DFT results

Formula & Symmetry & Functional & Result \\
\hline
YPSe$_4$ & #14 & r²SCAN+SOC & r2SCAN band gap with spin-orbit coupling 1.52 eV \\
Ti$_3$AuC$_2$ & #194 & r²SCAN & E$_{form}$ -0.85 eV atom⁻¹ \\
Ni$_6$GeSb & #25 & r²SCAN & CIELAB lightness L* 78; CIE a* 0.00; CIELAB b* 11; CIELAB chroma C* 11 \\
SrAgO$_2$ & #123 & r²SCAN & V$_{zz}$ at the O nucleus 15.4 ×10²¹ V/m²; asymmetry parameter of the electric field gradient at O 0.11; O quadrupolar coupling constant C$_Q$ (absolute value) 9.52 MHz; highest-frequency O NQR line 2.85 MHz \\
Ag$_2$ScTe$_3$ & #11 & r²SCAN+rVV10 & E$_{form}$ -0.55 eV atom⁻¹ \\
Sc$_3$NiAu$_2$ & #123 & r²SCAN & E$_{form}$ -0.71 eV atom⁻¹ \\
Ca$_2$GaRuO$_6$ & #14 & HSE06 & computed minimum direct band gap 2.37 eV \\
HfTi$_3$Al$_3$ & #176 & r²SCAN & Hf 5d orbital occupancy per atom 3.4; mean energy of the filled hafnium 5d states measured from the Fermi level -2.14 eV; Ti 3d orbital occupancy per atom 2.9; mean energy of the filled titanium 3d states measured from the Fermi level -1.38 eV; Al 3p orbital occupancy per atom 2.3; mean energy of the filled aluminum 3p states measured from the Fermi level -3.00 eV \\